crystal; symmetry; theory; difference between the lowest direct and fundamental band gaps (E_dir − Eg) in DD-r2SCANH [eV]
SrCa₂(O₂)₃; P6₃/mmc; DD-r2SCANH with spin-orbit coupling; 0.05